Within DFT (r2SCAN), the (110) surface of MgRhCoSi (F-43m) (4.1 Å film) is found to have a mean distance to the closest neighbouring atom of 2.417 Å, a slab thickness between the outermost nuclei of 3.071 Å and a minimum atomic pair distance r_min of 2.320 Å.

Within hybrid DFT (HSE06), a (110) slab of Cu2S3Si (Cmc2_1) (10.9 Å slab) is found to have a mean distance to the closest neighbouring atom of 2.152 Å, a slab thickness between the outermost nuclei of 9.702 Å and a minimum atomic pair distance r_min of 2.042 Å.

Within r2SCAN+D3(BJ), an ultrathin sheet of Hf3S2SeTe3 (P31m) (N = 3 layers) is found to have a mean distance to the closest neighbouring atom of 2.665 Å, a height difference Δz between the highest and lowest atoms of 16.21 Å and a mean layer spacing of 6.442 Å.

Within DFT (r2SCAN), a (110) slab of Ni3Ta2 (P4/nmm) (6.6 Å slab) is found to have a mean distance to the closest neighbouring atom of 2.491 Å, a slab thickness between the outermost nuclei of 4.428 Å and a minimum atomic pair distance r_min of 2.470 Å.

A thin film exposing the (0001) face of Ir3Rh (approx. thickness 11 Å, Cu instead of the outermost Ir) was studied in DFT (PBEsol), where its mean distance to the closest neighbouring atom equals 2.632 Å, its height difference Δz between the highest and lowest atoms equals 8.628 Å and its distance from a substituent to the closest unsubstituted atom of the slab equals 2.619 Å.

Within DFT (r2SCAN), a (001) slab of GaRh6Sc5 (Immm) (20.0 Å slab) is found to have a mean distance to the closest neighbouring atom of 2.672 Å, a slab thickness between the outermost nuclei of 18.13 Å and a minimum atomic pair distance r_min of 2.573 Å.

The (010) surface of ZrCoSi (P21/m) (7.5 Å film) was studied in DFT (r2SCAN), where its mean distance to the closest neighbouring atom equals 2.383 Å, its slab thickness between the outermost nuclei equals 6.098 Å and its minimum atomic pair distance r_min equals 2.226 Å.

Within DFT (r2SCAN), the (11-20) surface of Nb2CuC (P63/mmc) (4.7 Å film) is found to have a mean distance to the closest neighbouring atom of 2.164 Å, a slab thickness between the outermost nuclei of 3.026 Å and a minimum atomic pair distance r_min of 2.045 Å.

Within DFT (r2SCAN), a (110) slab of Mg3Ru2Y4 (P2/m) (6.8 Å slab) is found to have a mean distance to the closest neighbouring atom of 2.639 Å, a slab thickness between the outermost nuclei of 6.638 Å and a minimum atomic pair distance r_min of 2.466 Å.

Within DFT (r2SCAN), the (110) surface of AgSnSb (F-43m) (7.1 Å film) is found to have a mean distance to the closest neighbouring atom of 2.814 Å, a slab thickness between the outermost nuclei of 4.971 Å and a minimum atomic pair distance r_min of 2.769 Å.

A (110) slab of AgCu4Zn5 (P4/mmm) (4.0 Å slab) was studied in DFT (r2SCAN), where its mean distance to the closest neighbouring atom equals 2.496 Å, its slab thickness between the outermost nuclei equals 2.573 Å and its minimum atomic pair distance r_min equals 2.461 Å.

Within DFT (r2SCAN), a (100) slab of CuGa2Hf2 (P4/mbm) (12.7 Å slab) is found to have a mean distance to the closest neighbouring atom of 2.598 Å, a slab thickness between the outermost nuclei of 12.22 Å and a minimum atomic pair distance r_min of 2.408 Å.

A (100) slab of S2Sc5 (C2/c) (14.5 Å slab) was studied in DFT (r2SCAN), where its mean distance to the closest neighbouring atom equals 2.571 Å, its slab thickness between the outermost nuclei equals 13.17 Å and its minimum atomic pair distance r_min equals 2.510 Å.

Within DFT (PBEsol), a (010) slab of Co3Ga2Mn (Cmmm) (5.9 Å slab) is found to have a mean distance to the closest neighbouring atom of 2.408 Å, a slab thickness between the outermost nuclei of 4.028 Å and a minimum atomic pair distance r_min of 2.361 Å.

Within DFT (r2SCAN), the (10-10) surface of La6RuSn2 (P-62m) (14.5 Å film) is found to have a mean distance to the closest neighbouring atom of 3.102 Å, a slab thickness between the outermost nuclei of 13.43 Å and a minimum atomic pair distance r_min of 2.836 Å.

Within DFT (r2SCAN), a (100) slab of Al2ScSi (I-4m2) (9.7 Å slab) is found to have a mean distance to the closest neighbouring atom of 2.705 Å, a slab thickness between the outermost nuclei of 8.156 Å and a minimum atomic pair distance r_min of 2.562 Å.

A (11-20) slab of FeIr2Pd (R3m) (8.1 Å slab) was studied in DFT (PBEsol), where its mean distance to the closest neighbouring atom equals 2.536 Å, its slab thickness between the outermost nuclei equals 6.874 Å and its minimum atomic pair distance r_min equals 2.427 Å.

The (10-10) surface of Hf2Fe3Sn (P63/mmc) (8.8 Å film) was studied in DFT (PBEsol), where its mean distance to the closest neighbouring atom equals 2.493 Å, its slab thickness between the outermost nuclei equals 7.462 Å and its minimum atomic pair distance r_min equals 2.099 Å.

A (110) slab of CoNi3 (P4/mmm) (6.9 Å slab) was studied in DFT (PBEsol), where its mean distance to the closest neighbouring atom equals 2.386 Å, its slab thickness between the outermost nuclei equals 5.101 Å and its minimum atomic pair distance r_min equals 2.364 Å.

A (100) slab of tetragonal yttrium oxychloride (5.8 Å slab) was studied in DFT (r2SCAN), where its mean distance to the closest neighbouring atom equals 2.400 Å, its slab thickness between the outermost nuclei equals 4.447 Å and its minimum atomic pair distance r_min equals 2.170 Å.

A (010) slab of P6Sc5Zr (C2/m) (11.1 Å slab) was studied in DFT (r2SCAN), where its mean distance to the closest neighbouring atom equals 2.593 Å, its slab thickness between the outermost nuclei equals 9.539 Å and its minimum atomic pair distance r_min equals 2.516 Å.

Within DFT (r2SCAN), the (101) surface of FeIn2Se4 (I-42m) (5.1 Å film) is found to have a mean distance to the closest neighbouring atom of 2.510 Å, a slab thickness between the outermost nuclei of 3.683 Å and a minimum atomic pair distance r_min of 2.470 Å.

A (100) slab of CS3Y4 (I4/mmm) (5.4 Å slab) was studied in DFT (r2SCAN), where its mean distance to the closest neighbouring atom equals 2.530 Å, its slab thickness between the outermost nuclei equals 3.492 Å and its minimum atomic pair distance r_min equals 2.286 Å.

A (110) slab of FeMnTa2 (Fm-3m) (4.3 Å slab) was studied in DFT (r2SCAN), where its mean distance to the closest neighbouring atom equals 2.490 Å, its slab thickness between the outermost nuclei equals 2.224 Å and its minimum atomic pair distance r_min equals 2.447 Å.

Within DFT (PBEsol), a (100) slab of P2Ru2Tb (I4/mmm) (4.0 Å slab) is found to have a mean distance to the closest neighbouring atom of 2.394 Å, a slab thickness between the outermost nuclei of 2.104 Å and a minimum atomic pair distance r_min of 2.273 Å.

A (010) slab of RuTi2 (Cmcm) (6.6 Å slab) was studied in DFT (r2SCAN), where its mean distance to the closest neighbouring atom equals 2.537 Å, its slab thickness between the outermost nuclei equals 4.586 Å and its minimum atomic pair distance r_min equals 2.449 Å.

A (001) slab of Al3NiY (Pnma) (10.6 Å slab) was studied in DFT (r2SCAN), where its mean distance to the closest neighbouring atom equals 2.502 Å, its slab thickness between the outermost nuclei equals 9.885 Å and its minimum atomic pair distance r_min equals 2.297 Å.

Within DFT (r2SCAN), a (010) slab of AlAs2Ga3N2 (Cm) (3.5 Å slab) is found to have a mean distance to the closest neighbouring atom of 1.958 Å, a slab thickness between the outermost nuclei of 2.890 Å and a minimum atomic pair distance r_min of 1.784 Å.

A (110) slab of LaMg8 (I4/mmm) (20.3 Å slab) was studied in DFT (r2SCAN), where its mean distance to the closest neighbouring atom equals 3.140 Å, its slab thickness between the outermost nuclei equals 18.40 Å and its minimum atomic pair distance r_min equals 3.051 Å.

A (110) slab of FeV2W (Fm-3m) (8.3 Å slab) was studied in DFT (r2SCAN), where its mean distance to the closest neighbouring atom equals 2.463 Å, its slab thickness between the outermost nuclei equals 6.306 Å and its minimum atomic pair distance r_min equals 2.373 Å.

Within DFT (r2SCAN), a (010) slab of ordered In0.5Sc0.5N (Pmc2_1) (18.3 Å slab) is found to have a mean distance to the closest neighbouring atom of 2.097 Å, a slab thickness between the outermost nuclei of 16.20 Å and a minimum atomic pair distance r_min of 2.035 Å.

A (10-10) slab of Au2In3IrY3 (P-62m) (6.6 Å slab) was studied in DFT (r2SCAN), where its mean distance to the closest neighbouring atom equals 2.812 Å, its slab thickness between the outermost nuclei equals 4.876 Å and its minimum atomic pair distance r_min equals 2.703 Å.